Calculated properties

- CsAsF6 (space group R-3): r2SCAN electron density of states mass 0.90 m_e, effective density of conduction states at 300 K 2.1e+19 per cm³, distance to the next conduction band 3.98 eV, hole mass 48 m_e, hole density of states mass 46 m_e, effective density of valence states at 300 K 7.9e+21 per cm³
- La3MgGaSe7 (space group P63): r2SCAN+rVV10 electron density of states mass 3.6 m_e, effective density of conduction states at 300 K 1.7e+20 per cm³, distance to the next conduction band 0.00 eV, hole mass 0.77 m_e, hole density of states mass 0.94 m_e, effective density of valence states at 300 K 2.3e+19 per cm³
- tetragonal MnV2O4 (space group I41/a): r2SCAN+U electron density of states mass 14 m_e, effective density of conduction states at 300 K 1.3e+21 per cm³, distance to the next conduction band of its spin 0.00 eV, distance to the conduction bottom of the other spin 0.38 eV, hole mass 14 m_e, hole density of states mass 21 m_e
- Sr5ZrTi4O15 (space group Cmmm): r2SCAN electron density of states mass 2.4 m_e, effective density of conduction states at 300 K 9.3e+19 per cm³, distance to the next conduction band 0.00 eV, hole mass 2.3 m_e, hole density of states mass 3.9 m_e, effective density of valence states at 300 K 1.9e+20 per cm³